* C, sheet: rSCAN (remark: doubtful) vacuum work function 4.37 eV
* tantalum(IV) sulfide, 2D sheet: PBE+D3(BJ) vacuum work function 5.89 eV
* HfSeTe, sheet, two layers, parallel, Te over Hf: LDA (remark: doubtful) vacuum work function 5.17 eV
* niobium disulphide, 2D sheet: rev-vdW-DF2 vacuum work function 6.26 eV